Calculated properties

Rb2PdF3Br (Amm2), (110) surface, 9.0 Å film / vdW-DF3-opt1 (remark: doubtful: the cells may differ in a second way, such as a distortion that only some of them made, so their differences needn't come from the stated change) / IP: 4.87 eV
orthorhombic CdZn2S3 (Imm2, No. 44), (100) surface plane, 3.9 Å thick film / GGA-PBEsol / calculated lowest direct bandgap: 2.501 eV
tetragonal TiNb2Mo5 (I4/mmm, No. 139) / PET-MAD-S 1.6 (machine-learned potential) / bulk modulus B: 158 GPa
Ca5Ir3S12 (P-62m) / SevenNet-l3i5 (machine-learned potential) / bulk modulus B: 56 GPa
K4Cu2SbBi (Amm2) / PBEsol+U / atomic volume: 32.4 Å3/atom
tetragonal ScZrZn2 (P4/mmm, No. 123) / BLYP / E_form: -0.33 eV per atom
tetragonal FeRhCo2 (I-4m2, No. 119) / GGA-PBEsol / calculated bandgap: 0.00 eV
tetragonal La5In3 (I4/mcm, No. 140), (100) surface plane, 12.7 Å thick film / GGA-PBEsol / work function Φ: 3.29 eV
monoclinic Na3Mn2SbO6 (C2/m, No. 12), Pb replacing Mn (PbMn), substitution level 1/6 / SCAN+rVV10 (remark: doubtful: it includes the strain energy of another functional's geometry) / substitution energy E_sub: 3.20 eV
SnGe5Si2 (Pm) / LDA / calculated HOMO-LUMO energy gap ΔEHL: 0.000 eV
PdNb2Te4Se2 (Cm) / HSE / calculated bandgap: 0.00 eV
Hf3Se2, neutral missing Hf atom (VHf) (10-fold site) in a sheet, 20-site supercell, μ_Hf at the Hf-rich limit / HSE (remark: doubtful: it includes the strain energy of another functional's geometry) / E_f: 3.95 eV
orthorhombic Hf2IrSi2 (Immm, No. 71) / r²SCAN / E_form: -0.99 eV per atom
tetragonal BaRhPdSb2 (P4/nmm, No. 129) / PET-MAD-S 1.6 (machine-learned potential) / wavenumber of the lowest-lying optical phonon at the Brillouin zone centre (negative if imaginary): 27.76 cm-1
trigonal Mg3Zn3S4Se2 (P3m1, No. 156), Ga replacing Zn (GaZn) (site 2 of 3), substitution level 1/12 / r²SCAN / lattice constant a: 3.994 Å / c lattice constant: 19.48 Å / mean distance between the dopant and its 4 nearest neighbours: 2.481 Å / per-atom volume change ΔV/V0: 0.889 %
VNi14Ge (P4/mmm), neutral Ge-on-Ni antisite (site 4 of 5), 32-atom cell, from the pure elements / GGA-PBEsol / E_f: 0.01 eV
orthorhombic lithium metasilicate (Cmc21, No. 36), neutral H interstitial (H_i), 36-atom supercell, referenced to the pure elements / GGA-PBEsol / E_f: 3.56 eV
tetragonal SnGe11 (P-4m2, No. 115), neutral missing Ge atom (VGe) (site 1 of 6), 24-site supercell, μ_Ge at the Ge-rich limit / r²SCAN / E_f: 2.83 eV
In5Al2PAs6 (Imm2) / r²SCAN / lattice constant a: 4.208 Å / unit cell dimension b: 4.208 Å / c lattice constant: 41.71 Å
monoclinic Ca7CuPt2O12 (C2, No. 5), In replacing Pt (InPt), substitution level 1/4 / HSE / calculated HOMO-LUMO energy gap ΔEHL: 1.774 eV / net spin magnetisation per cell: 1 Bohr magnetons / max. atomic spin moment ms: 0.703 Bohr magnetons
orthorhombic RuCo3Cu4Au (Imm2, No. 44) / HSE / electronic density of states near the Fermi level (within about 0.4 eV): 0.339 states/eV per atom / spin polarization near the Fermi level: -38.01 % / max. atomic spin moment ms: 2.336 Bohr magnetons
tetragonal Ti3MoCo2 (P4/mmm, No. 123), (101) surface plane, 11.4 Å thick film / HSE / calculated bandgap: 0.00 eV
rhombohedral Cd4Zn3Te7 (R3m, No. 160), Tl replacing Cd (TlCd) (site 1 of 4), substitution level 1/12 / GGA-PBEsol (remark: doubtful) / net spin magnetisation per cell: 0.333 Bohr magnetons / max. atomic spin moment ms: 0.057 Bohr magnetons
layered lithium niobite, vanadium replacing Nb, substitution level 1/8 / vdW-DF-cx+U / calculated width of the largest electronic gap close to EF: 1.257 eV / calculated HOMO-LUMO energy gap ΔEHL: 1.257 eV